## hydroxylated (101) face of α-cristobalite SiO2 with 4.9 OH nm⁻² present as single silanols, band of the symmetric C-H stretch of CH3 bonded to O (3 modes per cell) at the reacting site after the step Hf-O-H* + Ti(OMe)4 → Hf-O-Ti(OMe)3* + MeOH (earlier: HfCl4 binds at O-H and loses Cl as HCl, then H2O replaces the grafted group's Cl with OH, releasing HCl (three times)), 1.6 nm² surface cell
rev-vdW-DF2 results
remark: not checked against measurements; the product may have lower forms
infrared intensity (per cell, field normal to the surface): 63 km/mol